First-principles data

1. rhombohedral IrCo2Ni2Al5 [R3m, #160]: SevenNet-l3i5 (machine-learned potential) Hill shear modulus 49.29 GPa, Hill Young's modulus EH 135.4 GPa, elastic tensor component C11 260.3 GPa, elastic tensor component C12 140.7 GPa, elastic tensor component C13 130.4 GPa, elastic tensor component C33 290.1 GPa
2. monoclinic Mg2Cd2Te3Se [C2, #5]: PET-OMat-S (machine-learned potential) Hill shear modulus 13.01 GPa, Hill Young's modulus EH 34.89 GPa, maximum zone-centre phonon frequency ω_max of the modelled cell 262.5 cm⁻¹, formation energy referenced to the I-42d phases of MgCdTe2 and MgCdSe2 6.842 meV per atom, Voigt-Reuss-Hill Poisson ratio ν_VRH 0.341, aggregate compressional wave velocity VP 3.437 km s⁻¹
3. In5GaAl4P10 [Pm]: MACE-MPA-0+D3(BJ) (machine-learned potential) Hill shear modulus 35.90 GPa, Hill Young's modulus EH 94.18 GPa, maximum zone-centre phonon frequency ω_max of the modelled cell 442.9 cm⁻¹, formation energy referenced to the Cm phases of Ga3Al2P5 and In3Al2P5 3.902 meV per atom, Voigt-Reuss-Hill Poisson ratio ν_VRH 0.311, Vickers hardness predicted by an empirical model 5.421 GPa
4. H4MgZnO4 [C2/m]: MACE-MPA-0+D3(BJ) (machine-learned potential) Hill shear modulus 42.84 GPa, Hill Young's modulus EH 107.0 GPa, maximum zone-centre phonon frequency ω_max of the modelled cell 3733 cm⁻¹, formation energy referenced to the P-3m1 phases of H2ZnO2 and H2MgO2 0.817 meV per atom, Voigt-Reuss-Hill Poisson ratio ν_VRH 0.249
5. orthorhombic Al4PAs3 [Pmm2, #25]: PET-OMAD-S (machine-learned potential) Hill shear modulus 37.19 GPa, Hill Young's modulus EH 94.94 GPa, maximum zone-centre phonon frequency ω_max of the modelled cell 409.0 cm⁻¹, Voigt-Reuss-Hill Poisson ratio ν_VRH 0.277, Vickers hardness predicted by an empirical model 5.615 GPa, aggregate compressional wave velocity VP 5.956 km s⁻¹
6. monoclinic SnSi5 [P2/m, #10]: GFN1-xTB (tight binding) Hill shear modulus 38.20 GPa, Hill Young's modulus EH 98.64 GPa, maximum zone-centre phonon frequency ω_max of the modelled cell 488.3 cm⁻¹, Voigt-Reuss-Hill Poisson ratio ν_VRH 0.291, Vickers hardness predicted by an empirical model 5.769 GPa, aggregate compressional wave velocity VP 6.495 km s⁻¹
7. monoclinic Zr3Ta4C7 [C2/m, #12]: PET-OMat-S (machine-learned potential) Hill shear modulus 184.3 GPa, Hill Young's modulus EH 449.4 GPa, Voigt-Reuss-Hill Poisson ratio ν_VRH 0.219
8. monoclinic Bi2Sb2STe5 [Pm, #6]: MACE-MPA-0+D3(BJ) (machine-learned potential) Hill shear modulus 15.77 GPa, Hill Young's modulus EH 40.79 GPa, Voigt-Reuss-Hill Poisson ratio ν_VRH 0.293
9. In3GaSb4 [P-43m]: PET-OMAD-S (machine-learned potential) Hill shear modulus 21.32 GPa, Hill Young's modulus EH 54.76 GPa, maximum zone-centre phonon frequency ω_max of the modelled cell 190.8 cm⁻¹, formation energy referenced to the F-43m phases of InSb and GaSb 9.75 meV per atom, Voigt-Reuss-Hill Poisson ratio ν_VRH 0.284, Vickers hardness predicted by an empirical model 3.219 GPa
10. Y3Al2InN6 [P3m1]: SevenNet-0 (machine-learned potential) Hill shear modulus 28.91 GPa, Hill Young's modulus EH 80.10 GPa, elastic tensor component C11 166.8 GPa, elastic tensor component C12 87.59 GPa, elastic tensor component C13 108.0 GPa, elastic tensor component C33 119.6 GPa
11. W6C5 [C2/m]: PET-MAD-S 1.6 (machine-learned potential) Hill shear modulus 178.9 GPa, Hill Young's modulus EH 460.9 GPa
12. TiIrO4 [Cmmm]: MACE-MPA-0 (machine-learned potential) Hill shear modulus 71.37 GPa, Hill Young's modulus EH 192.0 GPa
13. orthorhombic PdNiGeSi [Pmn2_1, #31]: MACE-MPA-0 (machine-learned potential) Hill shear modulus 53.80 GPa, Hill Young's modulus EH 142.8 GPa, Voigt-Reuss-Hill Poisson ratio ν_VRH 0.327, aggregate compressional wave velocity VP 5.190 km s⁻¹, transverse acoustic velocity vT in polycrystalline form 2.631 km s⁻¹, θD from elastic constants 362.6 K
14. CoZn [P6/mmm]: PET-OMat-S (machine-learned potential) Hill shear modulus 50.23 GPa, Hill Young's modulus EH 130.3 GPa, elastic tensor component C11 207.1 GPa, elastic tensor component C12 100.6 GPa, elastic tensor component C13 40.16 GPa, elastic tensor component C33 197.6 GPa
15. monoclinic Bi2Sb2S3Se3 [Pm, #6]: PET-MAD-S 1.6+D3(BJ) (machine-learned potential) Hill shear modulus 9.22 GPa, Hill Young's modulus EH 24.73 GPa
16. Ta5Sb3As [Cm]: PET-OMAD-S (machine-learned potential) Hill shear modulus 66.58 GPa, Hill Young's modulus EH 167.6 GPa, maximum zone-centre phonon frequency ω_max of the modelled cell 239.7 cm⁻¹, formation energy referenced to the I4/m phases of Ta5As4 and Ta5Sb4 1.817 meV per atom, Voigt-Reuss-Hill Poisson ratio ν_VRH 0.259, aggregate compressional wave velocity VP 4.049 km s⁻¹
17. rhombohedral NaBiTiSnO6 [R3, #146]: MACE-MPA-0 (machine-learned potential) Hill shear modulus 65.97 GPa, Hill Young's modulus EH 168.0 GPa, elastic tensor component C11 232.9 GPa, elastic tensor component C12 105.1 GPa, elastic tensor component C13 67.61 GPa, elastic tensor component C33 184.0 GPa
18. orthorhombic YNi2Rh3 [Cmmm, #65]: SevenNet-l3i5 (machine-learned potential) Hill shear modulus 61.46 GPa, Hill Young's modulus EH 164.9 GPa, maximum zone-centre phonon frequency ω_max of the modelled cell 283.0 cm⁻¹, Voigt-Reuss-Hill Poisson ratio ν_VRH 0.342, aggregate compressional wave velocity VP 5.359 km s⁻¹, transverse acoustic velocity vT in polycrystalline form 2.630 km s⁻¹
19. ScAl2InN4 [Pmmm]: MACE-MPA-0+D3(BJ) (machine-learned potential) Hill shear modulus 142.0 GPa, Hill Young's modulus EH 357.1 GPa, maximum zone-centre phonon frequency ω_max of the modelled cell 699.3 cm⁻¹, Voigt-Reuss-Hill Poisson ratio ν_VRH 0.258, aggregate compressional wave velocity VP 8.960 km s⁻¹, transverse acoustic velocity vT in polycrystalline form 5.120 km s⁻¹
20. Sn2Ge3SeTe4 [Cm]: PBE Hill shear modulus 17.85 GPa, Hill Young's modulus EH 44.35 GPa, Voigt-Reuss-Hill Poisson ratio ν_VRH 0.243, aggregate compressional wave velocity VP 3.029 km s⁻¹, transverse acoustic velocity vT in polycrystalline form 1.766 km s⁻¹, θD from elastic constants 187.0 K
21. monoclinic Al3InP2As2 [Pm, #6]: GFN1-xTB (tight binding) Hill shear modulus 26.85 GPa, Hill Young's modulus EH 70.77 GPa, formation energy referenced to the Pmn21 phases of In2PAs and Al2PAs -171.3 meV per atom
22. monoclinic Sb2SSeI2 [P2_1/m, #11]: PBE+D3(BJ) Hill shear modulus 12.12 GPa, Hill Young's modulus EH 30.65 GPa
23. tetragonal Cd2SeS [P-4m2, #115]: PBE Hill shear modulus 16.25 GPa, Hill Young's modulus EH 43.93 GPa, formation energy referenced to the F-43m phases of CdS and CdSe 6.045 meV per atom
24. monoclinic InAlO3 [Cm, #8]: MACE-MPA-0 (machine-learned potential) Hill shear modulus 39.05 GPa, Hill Young's modulus EH 102.2 GPa, Voigt-Reuss-Hill Poisson ratio ν_VRH 0.308, aggregate compressional wave velocity VP 5.133 km s⁻¹, transverse acoustic velocity vT in polycrystalline form 2.703 km s⁻¹, θD from elastic constants 395.3 K
25. monoclinic lithium zinc germanate (Li2ZnGeO4) [C2/m, #12]: MACE-MPA-0 (machine-learned potential) Hill shear modulus 45.83 GPa, Hill Young's modulus EH 120.5 GPa
26. monoclinic Li4ZrTiO6 [C2, #5]: MACE-MPA-0 (machine-learned potential) Hill shear modulus 71.71 GPa, Hill Young's modulus EH 177.8 GPa, maximum zone-centre phonon frequency ω_max of the modelled cell 679.2 cm⁻¹, formation energy referenced to the C2/c phases of Li2ZrO3 and Li2TiO3 1.886 meV per atom, Voigt-Reuss-Hill Poisson ratio ν_VRH 0.240, aggregate compressional wave velocity VP 7.473 km s⁻¹
27. trigonal In6SbAs5 [P31m, #157]: MACE-MPA-0 (machine-learned potential) Hill shear modulus 20.47 GPa, Hill Young's modulus EH 53.91 GPa, maximum zone-centre phonon frequency ω_max of the modelled cell 211.5 cm⁻¹, formation energy referenced to the P63mc phases of InSb and InAs 6.407 meV per atom
28. rhombohedral Ti4NbC2N3 [R3m, #160]: SevenNet-0 (machine-learned potential) Hill shear modulus 140.5 GPa, Hill Young's modulus EH 362.8 GPa, elastic tensor component C11 466.0 GPa, elastic tensor component C12 188.1 GPa, elastic tensor component C13 216.9 GPa, elastic tensor component C33 430.9 GPa
29. Sn3Ge3P7N [P-6]: MACE-MPA-0 (machine-learned potential) Hill shear modulus 10.99 GPa, Hill Young's modulus EH 29.27 GPa, elastic tensor component C11 44.89 GPa, elastic tensor component C12 18.12 GPa, elastic tensor component C13 15.95 GPa, elastic tensor component C33 76.00 GPa
30. cubic MgZnAl4O8 [F-43m, #216]: PBEsol Hill shear modulus 100.3 GPa, Hill Young's modulus EH 257.3 GPa, maximum zone-centre phonon frequency ω_max of the modelled cell 748.6 cm⁻¹, formation energy referenced to the Fd-3m phases of MgAl2O4 and ZnAl2O4 -1.692 meV per atom, Voigt-Reuss-Hill Poisson ratio ν_VRH 0.282, aggregate compressional wave velocity VP 9.019 km s⁻¹
31. ScIn2N3 [Cc]: MACE-MPA-0 (machine-learned potential) Hill shear modulus 44.98 GPa, Hill Young's modulus EH 119.3 GPa, Voigt-Reuss-Hill Poisson ratio ν_VRH 0.326, aggregate compressional wave velocity VP 5.567 km s⁻¹, transverse acoustic velocity vT in polycrystalline form 2.829 km s⁻¹, θD from elastic constants 377.9 K
32. monoclinic Sc4AlInN6 [C2/m, #12]: SevenNet-0 (machine-learned potential) Hill shear modulus 110.1 GPa, Hill Young's modulus EH 281.0 GPa, maximum zone-centre phonon frequency ω_max of the modelled cell 664.0 cm⁻¹, formation energy referenced to the Immm phases of Sc2InN3 and Sc2AlN3 1.658 meV per atom